Simulation summary

r²SCAN gives Sr2Ir2O7 (Imma) a density of states at the Fermi level with spin-orbit coupling of 0.26 per eV per atom.